compound; symmetry; system; method; bulk modulus [GPa]
GaGeAsTe; R3m, No. 160; -; r2SCAN+rVV10; 31
TaBO4; I41/a, No. 88; -; DFT-r2SCAN; 321
CrB-type SrGe; Cmcm, No. 63; -; r2SCAN+rVV10; 44
V4O9; Pnma, No. 62; -; DFT-r2SCAN; 119
Mn4Al3Si5; P4mm, No. 99; -; DFT-r2SCAN; 182
CoAl2BO6; Pnma, No. 62; -; r2SCAN+U; 218
ordered NbSe0.25S0.75; P-6m2, No. 187; -; DFT-PBEsol; 184
cubic Laves phase LuCo2; Fd-3m, No. 227; treated as non-magnetic; DFT-r2SCAN; 163
GeRuS; Pmn21, No. 31; -; r2SCAN+rVV10; 158
NaLi2Al3(N3)3N3; Pmn21, No. 31; -; r2SCAN+rVV10; 68
MgB2N2; R-3m, No. 166; -; r2SCAN+rVV10; 262
AlV3O6F2; Pmma, No. 51; -; r2SCAN+U; 157
PtS; P42/m; -; DFT-r2SCAN; 159
GaSi3Se; P-3m1, No. 164; -; r2SCAN+rVV10; 50
BaTeF6; Cm, No. 8; -; DFT-r2SCAN; 43
PdPtSe2; Pmmm, No. 47; -; r2SCAN+rVV10; 106